Calculated properties

Crystal  System  Method  Remark  Adsorption energy before reaction (negative if bound) [eV]  Overall reaction energy, from the separated reactants to the product [eV]
otherwise hydrogen-terminated Si(111) surface  reaction Si2H6(g) → SiH3* + SiH3* (dissociative adsorption) at two neighbouring top atoms (bare Si and bare Si), 1.15 nm² cell  RPBE//r2SCAN+rVV10  not checked against measurements  0.27  -2.05